Calculated properties

Q: What does RPBE ΔSCF on r2SCAN+rVV10 geometries give for a surface Ta atom (bonded to 10 Ta, and to N of the adsorbate; 0.4 Å above the adsorbate-free surface's top heavy atom) beside intact adsorbed SiMe3(NHSiMe3) on clean Ta(110) (coverage 0.81 per nm²) (remark: its lab check passed, but had no case like this)?
A: The Ta 4f7/2 binding energy (referenced to the Fermi level, calibrated to one measured line) is 22.37 eV and the binding energy offset of the tantalum 4f7/2 photoemission peak from the substrate's own peak is 0.80 eV.

Q: What does RPBE//r2SCAN+rVV10 give for the reaction Hf* + 4 F* + 3 HNMe2(g) → Hf vacancy + HfF(NMe2)3(g) + 3 HF(g) at a top Hf atom (originally bonded to 6 F; already out on the surface, 6.3 Å from its lattice site) on fluorinated (-111) surface of monoclinic HfO$_{2}$ with 18.3 F atoms per nm² (in a rebuilt form of the surface, 1.31 nm² cell) (remark: r2SCAN+rVV10 missed its lab check on which materials etch; the last uptake includes an O atom's return to its site; the surface has many rebuilt forms, and lower ones may exist; the surface is metastable, as it has a lower form)?
A: The overall ΔE per removed atom is 4.66 eV.

Q: What does r²SCAN give for a Ga atom (neighbours O at 1.82, 1.83, 1.83 and 1.94 Å; nearest metal Ga at 3.00 Å; 3.17 Å from the defect) at interstitial H (charge +1; as a hydroxyl; nearest metals In at 2.5 Å, In at 2.6 Å, In at 2.7 Å, In at 2.7 Å and Ga at 3.2 Å) in amorphous indium-gallium oxide (2:1 In:Ga) (remark: not checked against measurements; a learned potential made the glass; without the cell's charged background, about 0.2 eV higher per unit of positive charge; with the core hole its sign may differ)?
A: The initial-state contribution to the Ga 1s binding energy shift from the average over Ga atoms in the defect-free film is 0.29 eV and the defect-induced initial-state shift in the Ga 1s binding energy of the same atom is 0.28 eV.

Q: What does rev-vdW-DF2 give for Al(CH$_{3}$)$_{3}$* → Al(CH$_{3}$)$_{2}$* + CH$_{3}$* on CH$_{2}$CHCH$_{2}$-precovered (3.3 nm⁻²) Al/Co-terminated CoAl(110) (0.91 nm² cell) (remark: this method missed its lab check on clean surfaces' barriers; only an estimate, as no saddle converged; DFT didn't follow the whole path; the clean surface's value is doubtful)?
A: The change in apparent activation energy relative to the clean surface, both measured from the gas phase is 0.84 eV.

Q: What does r2SCAN+rVV10 give for ZnS (wurtzite), Ca content 25% of cation sites (stress-free, one quasi-random Zn36Ca12S48 cell)?
A: The ECN of Zn is 4.0, the mean bond distance of Zn to its bonded neighbours is 2.344 angstrom, the ECN of Ca is 4.3, the mean bond distance of Ca to its bonded neighbours is 2.701 angstrom, the ECN of S is 3.6 and the mean bond distance of S to its bonded neighbours is 2.386 angstrom.

Q: What does r2SCAN+rVV10 give for a F monomer on Hf(0001) (remark: this method missed its lab check on barriers; the program warned about an electronic state; the slab's magnetism may be an artefact)?
A: The lowest-barrier direction's hop activation energy is 0.479 eV.

Task: estimate the rev-vdW-DF2 result for a single Pt adatom on Cl-terminated Si(111) (one Cl per surface Si atom) (remark: the same calculation in r2SCAN+rVV10 missed its lab check on barriers; the adatom is metastable, as it's lower once it enters or rearranges the surface; it may sink or react before it hops; it lies within the top layers, so is no ordinary adatom; the saddle lies beneath the surface).
Answer: lowest-barrier direction's hop activation energy 0.341 eV

Task: estimate the r²SCAN result for an In atom (bonded to 7 O at 2.08 to 2.64 Å) in amorphous indium-gallium oxide (3:1 In:Ga) (defect-free, quenched sample 8) (remark: such values missed their lab check, which had only other elements; a learned potential made the glass).
Answer: C_Q (e²qQ/h) of ¹¹⁵In -136 MHz and asymmetry parameter η of the electric field gradient tensor 0.31

Task: estimate the optB86b-vdW result for a bilayer of GaSe-type Ga2SSe (S-Ga-Ga-Se from the bottom) on GaSe midway between AbbA BccB and AbbA CaaC stacking (sites lettered from the bottom, anions in capitals, strained to a common lattice) (remark: not checked against measurements).
Answer: dipole potential step (upper vacuum relative to lower vacuum) 249.2 mV

Q: What does DD-RSH-CAM give for Ta$_\text{i}$ in cubic ordered Ga$_{0.25}$Al$_{0.75}$P (P-43m) (an ordered alloy) (remark: a lower state may be missing; spin-orbit coupling matters here, and is left out; less sure for a partly filled d or f shell; a charge may not be stable; this method missed its lab check)?
A: The (3+/2+) defect level above the top of the valence band is 0.03 eV, the (3+/2+) defect level below the bottom of the conduction band is 2.43 eV, the (0/1−) defect level above the top of the valence band is 2.39 eV and the (0/1−) defect level below the bottom of the conduction band is 0.07 eV.

Task: estimate the RPBE//rev-vdW-DF2 result for CoH(PF$_{3}$)$_{4}$(a) → Co(PF$_{3}$)$_{4}$(a) + H(a) on Si-terminated CoSi$_{2}$(111) predosed to a coverage of 4.7 I atoms/nm² (1.49 nm² cell).
Answer: E$_{TS}$ relative to the gas-phase reactant 2.13 eV and change in apparent activation energy relative to the clean surface, both measured from the gas phase 0.53 eV

Q: What does LAK on r2SCAN geometries give for an O atom (bonded to 2 Ga and 1 Zn; 2.57 Å from the defect) at an O vacancy with one H 2.2 Å away (charge -1; as H on metal; the missing O was bonded to 2 Ga and 2 Zn; the metals nearest to the vacant site are Ga at 1.4 Å, Ga at 1.6 Å, Zn at 2.1 Å, Zn at 2.6 Å and Zn at 2.7 Å) in amorphous gallium-zinc oxide (1:1 Ga:Zn) (remark: such values missed their lab check; a learned potential made the glass; metals trap two of the electrons)?
A: The ¹⁷O C_Q is 4.46 MHz.

Q: What does r²SCAN give for an O atom (bonded to 3 Ga; 2.68 Å from the defect) at an O vacancy holding one H (charge -1; as H on metal; the missing O was bonded to 3 Ga; nearest metals Ga at 1.9 Å, Ga at 2.1 Å, Ga at 2.2 Å, Ga at 3.2 Å and Ga at 3.3 Å) in amorphous indium-gallium oxide (1:5 In:Ga) (remark: such values missed their lab check; a learned potential made the glass; metals trap two of the electrons, and in HSE06 such forms are almost never as stable as charge +1)?
A: The ¹⁷O C_Q is 5.59 MHz and the asymmetry parameter η of the electric field gradient tensor is 0.08.

Task: estimate the HSE result for Co$_\text{Al}$ in tetragonal ordered Ga$_{0.5}$Al$_{0.5}$Sb (P-4m2) (an ordered alloy) (remark: this method missed its lab check).
Answer: maximum stable charge state, q$_{max}$ 0.00 e and lower end of the stable charge-state range -1 e

Task: estimate the HSE06 on r2SCAN geometries result for a Ga atom (bonded to 4 O at 1.81 to 1.87 Å) in amorphous oxide with a metal composition of In:Ga:Zn = 1:4:1 (defect-free, quenched sample 4) (remark: such values missed their lab check; a learned potential made the glass; the sign means little, as η is near 1).
Answer: NQCC C_Q for Ga-71 -14.2 MHz

Task: estimate the r²SCAN result for silver diffusion via vacancies in hexagonal Ta$_{2}$AlC (P6$_{3}$/mmc) (on Al's site, paired with a vacancy of Al) (remark: not checked against measurements; activation energies built on it missed their lab check).
Answer: E$_{m}$ in the (001) plane 0.67 eV and energy of the highest solute–vacancy exchange transition state above the lowest-energy solute–vacancy pair 0.59 eV

Q: What does r²SCAN give for a Zn atom (bonded to 3 O; to 4 O without the defect; 1.43 Å from the defect) at an O vacancy with one H 2.6 Å away (charge -1; as H on metal; the missing O was bonded to 1 Ga and 2 Zn; the metals nearest to the vacant site are Zn at 1.4 Å, Zn at 1.5 Å, Zn at 1.8 Å, Ga at 2.5 Å and Zn at 2.9 Å) in amorphous gallium-zinc oxide (1:5 Ga:Zn) (remark: not checked against measurements; a learned potential made the glass; it may ionize in a larger cell; metals trap two of the electrons, and in HSE06 such forms are almost never as stable as charge +1; without the cell's charged background, about 0.2 eV higher per unit of positive charge; with the core hole its sign may differ)?
A: The initial-state contribution to the Zn 1s binding energy shift from the average over Zn atoms in the defect-free film is 0.43 eV and the defect-induced initial-state shift in the Zn 1s binding energy of the same atom is 0.74 eV.

Task: estimate the BEEF-vdW on rev-vdW-DF2 geometries result for an ordered monolayer of the thiol C11H24OS (R-SH → RS* + ½ H2, R = 11-hydroxyundecyl) on clean Al(111) (4.15 molecules per nm², 2 per cell) (remark: not checked against measurements).
Answer: work function of the surface without the monolayer 4.27 eV

Q: What does HISS give for Ag$_\text{Zn}$–V$_\text{O}$ in wurtzite zinc(II) oxide (P6$_{3}$mc) (net spin 1 μB at charge +2 and 0 μB at charge +1) (remark: such values missed their lab check)?
A: The emission bandwidth at 0 K for electron capture by a center of charge +2 is 0.37 eV.

Task: estimate the r2SCAN on HSE06 geometries result for C$_\text{N}$–C$_\text{N}$ in wurtzite aluminum nitride (P6$_{3}$mc) (charge +3, spin 1/2, about Cs symmetry, nucleus: C with 1 C at 1.34 Å and 2 Al at 2.05 to 2.24 Å, part of the defect and with the most spin).
Answer: net unpaired spin inside the atomic Voronoi polyhedron 0.331 electrons

Task: estimate the r2SCAN+rVV10//rev-vdW-DF2 result for OOH on (111)-oriented rhodium with a preadsorbed MeCp density of 1.9 × 10¹⁴ cm⁻² (1.57 nm² cell) (remark: the same calculation in rev-vdW-DF2 missed its lab check on clean surfaces; an adsorbed state may be short-lived; the slab's lower magnetic state isn't used).
Answer: ΔE$_{form}$ (ref. H$_{2}$O(g) and H$_{2}$(g)) 2.95 eV

Task: estimate the rev-vdW-DF2 result for the elementary step RuF₅* → RuF₄* + F* on F-covered Ru(0001) with 11.8 preadsorbed F atoms per nm² (A = 1.02 nm²) (remark: this method missed its lab check on clean surfaces' barriers; the barrier may be too high, as the path starts above the reactants' lowest state).
Answer: E$_{TS}$ relative to the gas-phase reactant 0.67 eV and change in apparent activation energy relative to the clean surface, both measured from the gas phase 4.81 eV

Task: estimate the r2SCAN ΔSCF on r2SCAN+rVV10 geometries result for an O atom (bonded to C, and to Al of the surface) of intact adsorbed HCHO on bare α-Al2O3(0001) (coverage 0.73 per nm²) (remark: not checked against measurements).
Answer: O 1s binding energy minus that of O bonded to C in gaseous HCHO -3.28 eV, initial-state component of the O 1s binding energy shift with respect to O bound to C in gaseous HCHO -1.70 eV and final-state contribution to the O 1s core-level shift relative to O bonded to C in gas-phase HCHO -1.58 eV

Task: estimate the PBEsol ΔSCF on r2SCAN geometries result for H$_\text{i}$ in sphalerite-type cadmium telluride (charge -1, atom: Te with 4 Cd at 2.80 to 3.33 Å, 5.3 Å from the defect) (remark: such values missed their lab check, which had only other elements).
Answer: Te 3d core-level binding energy shift from the defect-free crystal -0.44 eV

Q: What does rev-vdW-DF2 give for the band of the antisymmetric Al-C stretch of CH2 bonded to Al and C (mixed with the bend of OH bonded to Al and Hf; one mode per cell) at the reacting site after the step O-H* + AlEt3 → O-AlEt2* + C2H6 on HfO$_{2}$(-111) (monoclinic, hydroxylated, terminal OH 2.3/nm², bridging OH 2.3/nm²) (1.3 nm² cell) (remark: such values missed their lab check in r2SCAN+rVV10; the product may have lower forms)?
A: The ν̃_harm is 627 cm^-1.

Q: What does r2SCAN ΔSCF on r2SCAN+rVV10 geometries give for a Cl atom (in ClSi; bonded to Si) of reacted Si2Cl6 (split into Cl3Si (on Pd), 2 × Cl (on Pd) and ClSi (on Pd)) on bare Pd(111) (coverage 0.95 per nm²) (remark: its lab check passed, but had no case like this; other products may be lower)?
A: The Cl 2p3/2 binding energy (referenced to the Fermi level, calibrated to one measured line) is 199.07 eV.

Q: What does HSE06-D3(BJ)//r2SCAN+rVV10 give for the reaction Hf(NH3)* + 4 F* → Hf vacancy + HfF4(NH3)(g) at a top Hf atom (originally bonded to 6 F) on amorphous-state HfOF$_{2}$ (1.39 nm² cell) (remark: not checked against measurements; a state may be metastable; one site of one small amorphous model)?
A: The desorption energy of the volatile etch product is 2.84 eV.

Task: estimate the all-electron r2SCAN ΔSCF on r2SCAN+rVV10 geometries result for a Cl atom (bonded to Ge; one of 2 alike) of gaseous germanium dichloride (GeCl2) (isolated molecule).
Answer: Cl 2p3/2 binding energy minus that of Cl bonded to H in gaseous HCl -1.71 eV

Task: estimate the r2SCAN ΔSCF result for an O atom (bonded to 3 Hf at 2.05 to 2.11 Å; 2.5 Å from the defect's centre; 3.3 Å into the monoclinic HfO2(001) from the electrode's outer plane) at interstitial O (0.9 Å outside the electrode's outer plane) in a stack of metal-insulator-metal stack of monoclinic (001) HfO$_{2}$ with (111) TiN electrodes (remark: atoms' shifts narrowly missed their lab check; one small model of the interface).
Answer: O 1s core-level shift (CLS) referenced to the same atom in the defect-free cell -0.05 eV

Task: estimate the HSE06 ΔSCF on r2SCAN geometries result for a hydroxyl's O at interstitial H (charge -1; with two electrons trapped on metals) in amorphous indium-zinc oxide (2:1 In:Zn) (remark: a learned potential made the glass; without the cell's charged background, about 0.2 eV higher per unit of positive charge; most sites may ionize in a larger cell; some sites aren't minima in HSE06; most sites include a lasting rearrangement of the glass; most sites are probably less stable than at charge +1).
Answer: mean core-level binding-energy shift ΔE$_{B}$ of O 1s (3 sites bonded to 1 In and 1 Zn, zero at the O average of the defect-free film) 0.83 eV and mean core-level binding-energy shift ΔE$_{B}$ of O 1s (9 sites bonded to 1 In and 2 Zn, zero at the O average of the defect-free film) 1.18 eV

Task: estimate the PBE0-D3(BJ)/SMD//B3LYP-D4 result for aqueous-phase In–O bond scission in the In$_{2}$O$_{3}$ cluster model In(OH)$_{2}$(H$_{2}$O)-OIn(OH)$_{2}$(H$_{2}$O) by CH3COOH (3 further explicit waters, etchant at 1 mol/L, a path on which the metal first binds the new group) (remark: this method missed its lab check; includes the metal's uptake of water; the metal may hold too few waters; forms with a further bridge, which can be much lower, were left out).
Answer: Gibbs energy change ΔG for forming the prereaction complex from the separated reactants at 25 °C -59.6 kJ/mol, ΔG of the first intermediate (bond unbroken, new non-aqua ligand on the metal) vs. separated reactants at 25 °C -77.7 kJ/mol, ΔG(separated reactants → transition state 2) for forming the In–O bond at 25 °C -48.5 kJ/mol, relative Gibbs energy ΔG of INT2 (bond uncleaved, incoming non-water group bound to the metal, 25 °C, separated reactants as zero) -80.0 kJ/mol and G(TS3, In-O breaking) − ΣG(isolated reactants) at 25 °C -44.1 kJ/mol

Task: estimate the HSE06 on r2SCAN geometries result for GaN:Sb (P63mc, [Sb] = 2.7×10²¹ cm⁻³, 6.25% of N sites) (periodic array of neutral dopants, at the undoped r2SCAN lattice, no spin-orbit coupling) (remark: not checked against measurements; the valence band edge is ill-defined).
Answer: computed centroid of the second-lowest in-gap impurity band, measured from the valence band maximum 0.94 eV, computed E$_{min}$ − E$_{VBM}$ of the second-lowest impurity band in the gap 0.74 eV, computed top of the second-lowest impurity-state band lying in the gap relative to the valence band maximum 2.31 eV, filling fraction of the second-lowest in-gap impurity band 100 %, fraction on the antimony atom of the second-lowest impurity band in the gap 42 % and fraction on the neighbours of Sb of the second-lowest impurity band in the gap 20 %